Simulation summary

trigonal NiCuSn₂ (P-3m1) | DFT (r2SCAN) | ω_p: 6.99 eV | rms electron group velocity at E_F: 9.40 ×10⁵ m/s | product of resistivity and mean free path: 9.71 ×10⁻¹⁶ Ω m² | minimum unscreened plasma frequency: 5.82 eV | maximum Drude plasma frequency: 7.51 eV | resistivity–mean free path product along the best axis: 8.77 ×10⁻¹⁶ Ω m²
tetragonal FeNi₄Al₅ (P4/mmm) | DFT (r2SCAN) | ω_p: 4.39 eV | rms electron group velocity at E_F: 4.67 ×10⁵ m/s | product of resistivity and mean free path: 12.9 ×10⁻¹⁶ Ω m² | minimum unscreened plasma frequency: 3.68 eV | maximum Drude plasma frequency: 4.71 eV | resistivity–mean free path product along the best axis: 11.4 ×10⁻¹⁶ Ω m²
Rh4CuGa3 (Pmmm) | DFT (r2SCAN) | ω_p: 4.28 eV | rms electron group velocity at E_F: 4.59 ×10⁵ m/s | product of resistivity and mean free path: 13.7 ×10⁻¹⁶ Ω m² | minimum unscreened plasma frequency: 4.12 eV | maximum Drude plasma frequency: 4.58 eV | resistivity–mean free path product along the best axis: 11.6 ×10⁻¹⁶ Ω m²
tetragonal YCo₂B₂C (I4/mmm) | DFT (r2SCAN) | ω_p: 3.19 eV | rms electron group velocity at E_F: 3.29 ×10⁵ m/s | product of resistivity and mean free path: 16.6 ×10⁻¹⁶ Ω m² | minimum unscreened plasma frequency: 2.69 eV | maximum Drude plasma frequency: 3.41 eV | resistivity–mean free path product along the best axis: 14.6 ×10⁻¹⁶ Ω m²
rhombohedral Sc₆AsO₁₂ (R-3) | DFT (r2SCAN) | ω_p: 0.83 eV | rms electron group velocity at E_F: 0.82 ×10⁵ m/s | product of resistivity and mean free path: 63.5 ×10⁻¹⁶ Ω m² | minimum unscreened plasma frequency: 0.65 eV | maximum Drude plasma frequency: 0.91 eV | resistivity–mean free path product along the best axis: 52.9 ×10⁻¹⁶ Ω m²
tetragonal Sr₂CaPt₄Sb₃ (P-4m2) | DFT (r2SCAN) | ω_p: 3.61 eV | rms electron group velocity at E_F: 5.12 ×10⁵ m/s | product of resistivity and mean free path: 20.5 ×10⁻¹⁶ Ω m² | minimum unscreened plasma frequency: 3.39 eV | maximum Drude plasma frequency: 3.71 eV | resistivity–mean free path product along the best axis: 18.2 ×10⁻¹⁶ Ω m²
tetragonal La₆RhZn (I4/mmm) | DFT (r2SCAN) | ω_p: 2.75 eV | rms electron group velocity at E_F: 3.21 ×10⁵ m/s | product of resistivity and mean free path: 22.3 ×10⁻¹⁶ Ω m² | minimum unscreened plasma frequency: 1.03 eV | maximum Drude plasma frequency: 3.29 eV | resistivity–mean free path product along the best axis: 15.8 ×10⁻¹⁶ Ω m²
hexagonal Hf₃In₃Al₂ (P-62m) | DFT (r2SCAN) | ω_p: 3.35 eV | rms electron group velocity at E_F: 4.40 ×10⁵ m/s | product of resistivity and mean free path: 22.4 ×10⁻¹⁶ Ω m² | minimum unscreened plasma frequency: 2.10 eV | maximum Drude plasma frequency: 4.99 eV | resistivity–mean free path product along the best axis: 11.0 ×10⁻¹⁶ Ω m²
cubic Ir₇Al (Fm-3m) | DFT (r2SCAN) | ω_p: 7.49 eV | rms electron group velocity at E_F: 6.76 ×10⁵ m/s | product of resistivity and mean free path: 6.48 ×10⁻¹⁶ Ω m²
SrFe4Si6 (I-42m) | DFT (r2SCAN) | ω_p: 0.26 eV | rms electron group velocity at E_F: 1.06 ×10⁵ m/s | product of resistivity and mean free path: 824 ×10⁻¹⁶ Ω m² | minimum unscreened plasma frequency: 0.25 eV | maximum Drude plasma frequency: 0.28 eV | resistivity–mean free path product along the best axis: 712 ×10⁻¹⁶ Ω m²
orthorhombic Sr₂PdPtAl₄ (Amm2) | DFT (r2SCAN) | ω_p: 4.20 eV | rms electron group velocity at E_F: 5.75 ×10⁵ m/s | product of resistivity and mean free path: 17.2 ×10⁻¹⁶ Ω m² | minimum unscreened plasma frequency: 3.46 eV | maximum Drude plasma frequency: 4.63 eV | resistivity–mean free path product along the best axis: 14.8 ×10⁻¹⁶ Ω m²
rhombohedral Cu₆Au₁₂Ge (R-3) | DFT (r2SCAN) | ω_p: 5.09 eV | rms electron group velocity at E_F: 7.44 ×10⁵ m/s | product of resistivity and mean free path: 15.0 ×10⁻¹⁶ Ω m² | minimum unscreened plasma frequency: 4.61 eV | maximum Drude plasma frequency: 5.32 eV | resistivity–mean free path product along the best axis: 13.9 ×10⁻¹⁶ Ω m²
tetragonal Y₂CoAl₄Ge₂ (I4/mmm) | DFT (r2SCAN) | ω_p: 2.99 eV | rms electron group velocity at E_F: 5.58 ×10⁵ m/s | product of resistivity and mean free path: 31.4 ×10⁻¹⁶ Ω m² | minimum unscreened plasma frequency: 1.56 eV | maximum Drude plasma frequency: 3.49 eV | resistivity–mean free path product along the best axis: 22.9 ×10⁻¹⁶ Ω m²
tetragonal Ta₂Ru₅CuB₂ (P4/mbm) | DFT (r2SCAN) | ω_p: 3.33 eV | rms electron group velocity at E_F: 2.93 ×10⁵ m/s | product of resistivity and mean free path: 14.5 ×10⁻¹⁶ Ω m² | minimum unscreened plasma frequency: 2.61 eV | maximum Drude plasma frequency: 4.43 eV | resistivity–mean free path product along the best axis: 8.22 ×10⁻¹⁶ Ω m²
hexagonal Sr₂CaSi₆ (P6/mmm) | DFT (r2SCAN) | ω_p: 5.43 eV | rms electron group velocity at E_F: 6.63 ×10⁵ m/s | product of resistivity and mean free path: 11.9 ×10⁻¹⁶ Ω m² | minimum unscreened plasma frequency: 3.12 eV | maximum Drude plasma frequency: 6.28 eV | resistivity–mean free path product along the best axis: 9.03 ×10⁻¹⁶ Ω m²
monoclinic Sr₃Zn₄In₂ (C2/m) | DFT (r2SCAN) | ω_p: 3.55 eV | rms electron group velocity at E_F: 4.95 ×10⁵ m/s | product of resistivity and mean free path: 21.0 ×10⁻¹⁶ Ω m² | minimum unscreened plasma frequency: 3.03 eV | maximum Drude plasma frequency: 3.99 eV | resistivity–mean free path product along the best axis: 16.9 ×10⁻¹⁶ Ω m²
orthorhombic LaCuZn₃ (Cmcm) | DFT (r2SCAN) | ω_p: 4.02 eV | rms electron group velocity at E_F: 4.17 ×10⁵ m/s | product of resistivity and mean free path: 14.2 ×10⁻¹⁶ Ω m² | minimum unscreened plasma frequency: 3.50 eV | maximum Drude plasma frequency: 4.57 eV | resistivity–mean free path product along the best axis: 10.9 ×10⁻¹⁶ Ω m²
monoclinic Ca₃MgAg (P2₁/m) | DFT (r2SCAN) | ω_p: 3.55 eV | rms electron group velocity at E_F: 4.57 ×10⁵ m/s | product of resistivity and mean free path: 19.2 ×10⁻¹⁶ Ω m² | minimum unscreened plasma frequency: 2.90 eV | maximum Drude plasma frequency: 4.27 eV | resistivity–mean free path product along the best axis: 14.0 ×10⁻¹⁶ Ω m²
orthorhombic Ti₂Ni₃Rh₃ (Pmmm) | DFT (r2SCAN) | ω_p: 3.96 eV | rms electron group velocity at E_F: 4.11 ×10⁵ m/s | product of resistivity and mean free path: 14.0 ×10⁻¹⁶ Ω m² | minimum unscreened plasma frequency: 3.25 eV | maximum Drude plasma frequency: 4.47 eV | resistivity–mean free path product along the best axis: 11.0 ×10⁻¹⁶ Ω m²
orthorhombic GdMoC₂ (Pnma) | DFT (r2SCAN) | ω_p: 2.89 eV | rms electron group velocity at E_F: 3.70 ×10⁵ m/s | product of resistivity and mean free path: 24.0 ×10⁻¹⁶ Ω m² | minimum unscreened plasma frequency: 2.50 eV | maximum Drude plasma frequency: 3.40 eV | resistivity–mean free path product along the best axis: 18.7 ×10⁻¹⁶ Ω m²
tetragonal Pd₆GaGe (I-42m) | DFT (r2SCAN) | ω_p: 3.89 eV | rms electron group velocity at E_F: 4.58 ×10⁵ m/s | product of resistivity and mean free path: 15.3 ×10⁻¹⁶ Ω m² | minimum unscreened plasma frequency: 3.01 eV | maximum Drude plasma frequency: 4.26 eV | resistivity–mean free path product along the best axis: 12.6 ×10⁻¹⁶ Ω m²
Sr2Pt3ZnGe4 (P-4m2) | DFT (r2SCAN) | ω_p: 4.90 eV | rms electron group velocity at E_F: 6.72 ×10⁵ m/s | product of resistivity and mean free path: 14.4 ×10⁻¹⁶ Ω m² | minimum unscreened plasma frequency: 3.59 eV | maximum Drude plasma frequency: 5.44 eV | resistivity–mean free path product along the best axis: 11.8 ×10⁻¹⁶ Ω m²
monoclinic PdAgGa₃ (C2/m) | DFT (r2SCAN) | ω_p: 5.30 eV | rms electron group velocity at E_F: 8.23 ×10⁵ m/s | product of resistivity and mean free path: 15.2 ×10⁻¹⁶ Ω m² | minimum unscreened plasma frequency: 4.41 eV | maximum Drude plasma frequency: 5.77 eV | resistivity–mean free path product along the best axis: 12.6 ×10⁻¹⁶ Ω m²
YCuAsO (P4/nmm) | DFT (r2SCAN) | ω_p: 3.56 eV | rms electron group velocity at E_F: 4.14 ×10⁵ m/s | product of resistivity and mean free path: 18.2 ×10⁻¹⁶ Ω m² | minimum unscreened plasma frequency: 1.47 eV | maximum Drude plasma frequency: 4.23 eV | resistivity–mean free path product along the best axis: 13.2 ×10⁻¹⁶ Ω m²